DFT results

Crystal, Symmetry, System, Theory, Remark, Result
zinc-blende GaP, #216, "interstitial phosphorus, charge state +1", DFT-r2SCAN, "such values missed their lab check, which had only other elements", "initial-state ΔBE(P 2p) vs. defect-free crystal (single atom at r = 3.3 Å from defect center) 0.24 eV; initial-state P 2p core-level binding-energy shift relative to the perfect crystal, averaged over 2 atoms 3.6 Å from the defect center 0.29 eV; initial-state Ga 2p core-level binding-energy shift relative to the perfect crystal, averaged over 2 atoms 3.8 Å from the defect center 0.21 eV; initial-state ΔBE(P 2p) vs. defect-free crystal (single atom at r = 4.0 Å from defect center) 0.50 eV; initial-state Ga 2p core-level binding-energy shift relative to the perfect crystal, averaged over 2 atoms 4.0 Å from the defect center 0.59 eV; initial-state ΔBE(Ga 2p) vs. defect-free crystal (single atom at r = 4.8 Å from defect center) 0.46 eV"
zinc-blende InP, -, "interstitial phosphorus, charge state -1", DFT-r2SCAN, "such values missed their lab check, which had only other elements; one k-point can split like atoms by about 0.3 eV", "initial-state P 2p core-level binding-energy shift relative to the perfect crystal, averaged over 2 atoms 1.1 Å from the defect center -1.12 eV; initial-state In 3d core-level binding-energy shift relative to the perfect crystal, averaged over 2 atoms 2.6 Å from the defect center -0.58 eV; initial-state In 3d core-level binding-energy shift relative to the perfect crystal, averaged over 2 atoms 3.0 Å from the defect center -0.66 eV; initial-state P 2p core-level binding-energy shift relative to the perfect crystal, averaged over 2 atoms 3.9 Å from the defect center -0.21 eV; initial-state P 2p core-level binding-energy shift relative to the perfect crystal, averaged over 2 atoms 4.2 Å from the defect center -0.43 eV; initial-state P 2p core-level binding-energy shift relative to the perfect crystal, averaged over 2 atoms 4.3 Å from the defect center -0.37 eV"